Computed values

compound & symmetry & functional & remark & alloy formation enthalpy from the P-62m parent compounds PdRuSi and PdPtSi [meV per atom] \\
\hline
orthorhombic Pd3RuPt2Si3 & Amm2, No. 38 & PBEsol & doubtful: the cell and its end members may not have kept one structure & -6.243 \\